When NaMg5Cr4Si5O24As [I-4c2] is calculated with r²SCAN+U, the largest atom-resolved magnetic moment is 2.43 Bohr magnetons, the J_s is 0.00 T and the ferromagnetic stabilization energy relative to the lowest competing magnetic order is -1 meV per magnetic atom.